Simulation summary

compound & symmetry & case & theory & remark & result \\
\hline
wurtzite CdSe & P63mc & Sn on Se's site & r2SCAN+rVV10 with HSE06 band edges & a further charge may be stable & highest stable charge q 4 e; lowest stable charge state q -1 e \\
alpha-GeTe & - & point defect Sb_Te & DD-RSH-CAM & this method missed its lab check & highest stable charge q 0.00 e; lowest stable charge state q -1 e \\
cubic Sc2O3 & Ia-3 & La on Sc's site, on the 8a site with 6 O neighbours at a mean 2.12 Å & hybrid DFT (HSE06) & - & highest stable charge q 1 e; lowest stable charge state q 0.00 e \\
alpha-Al2O3 & - & point defect Re_Al & hybrid DFT (HSE06) & the carriers may be the host's own; a charge may not be stable & highest stable charge q 4 e \\
ordered GeSe0.75S0.25 & P-1 & point defect Cu_Ge, an ordered alloy, on the 2i site with 1 S + 2 Se neighbours at a mean 2.53 Å & hybrid DFT (HSE06) & this method missed its lab check & highest stable charge q 0.00 e; lowest stable charge state q -1 e \\
monoclinic As2Se3 & P21/c & interstitial Ta & DD-RSH-CAM & a lower state may be missing; a further charge may be stable; this method missed its lab check & highest stable charge q 4 e \\
hexagonal La2O3 & P-3m1 & point defect Ta_i & hybrid DFT (HSE06) & a lower state may be missing; a further charge may be stable; this method missed its lab check & highest stable charge q 5 e; lowest stable charge state q 0.00 e \\
C-type Y2O3 & - & point defect N_O & DD-RSH-CAM & a further charge may be stable; this method missed its lab check & highest stable charge q 3 e; lowest stable charge state q -1 e \\
B4C & Cm & point defect Ni_i & DD-RSH-CAM & a lower state may be missing; this method missed its lab check & highest stable charge q 2 e; lowest stable charge state q -3 e \\
MgO & Fm-3m & point defect C_O & r2SCAN with HSE06 band edges & - & highest stable charge q 4 e; lowest stable charge state q -2 e \\
InAl7N8 & Cm & Ta on Al's site, an ordered alloy, on the 4b site with 4 N neighbours at a mean 1.90 Å & r2SCAN with HSE06 band edges & - & highest stable charge q 2 e; lowest stable charge state q 0.00 e \\
hexagonal GeO2 & - & point defect As_Ge & DD-RSH-CAM & this method missed its lab check & highest stable charge q 1 e; lowest stable charge state q -1 e \\
γ-InSe & - & point defect Cl_Se, on the 3a site with 3 In neighbours at a mean 2.65 Å & r2SCAN+rVV10 with HSE06 band edges & this method missed its lab check & highest stable charge q 1 e; lowest stable charge state q 0.00 e \\
2H-MoSe2 & - & point defect Sb_Se & DD-RSH-CAM & a further charge may be stable; this method missed its lab check & highest stable charge q 0.00 e; lowest stable charge state q -1 e \\
zinc-blende ZnSe & F-43m & point defect Ge_Se & DD-RSH-CAM & a further charge may be stable & highest stable charge q 2 e; lowest stable charge state q -2 e \\
ordered In0.75Al0.25As & P-43m & point defect Ni_i, an ordered alloy & hybrid DFT (HSE06) & a lower state may be missing; this method missed its lab check & highest stable charge q 1 e; lowest stable charge state q 0.00 e \\
monoclinic HfO2 & P21/c & Ag on Hf's site & DD-RSH-CAM & - & highest stable charge q 1 e; lowest stable charge state q -3 e \\
ordered Ga0.125Al0.875N & Cm & point defect B_i, an ordered alloy & r2SCAN with HSE06 band edges & a lower state may be missing & highest stable charge q 3 e; lowest stable charge state q -1 e \\
Bi on S's site in free-standing monolayer 2H-WS2 & - & - & dielectric-dependent range-separated hybrid r2SCAN & - & highest accessible stable charge state q 1 e; minimum stable defect charge q_min -1 e \\
1T-HfS2 & P-3m1 & point defect Li_i & hybrid DFT (HSE06) & a lower state may be missing; this method missed its lab check & highest stable charge q 1 e; lowest stable charge state q 0.00 e \\
AlSb & F-43m & point defect Fe_i & DD-RSH-CAM & a lower state may be missing; this method missed its lab check & highest stable charge q 2 e; lowest stable charge state q 0.00 e \\
t-Te & - & point defect Si_Te & hybrid DFT (HSE06) & a further charge may be stable; this method missed its lab check & highest stable charge q 0.00 e; lowest stable charge state q -2 e \\
2H-AlN & - & point defect Ni_i & DD-RSH-CAM & a lower state may be missing; this method missed its lab check & highest stable charge q 2 e \\
anatase TiO2 & - & point defect W_Ti & r2SCAN with HSE06 band edges & a further charge may be stable & highest stable charge q 2 e; lowest stable charge state q 1 e \\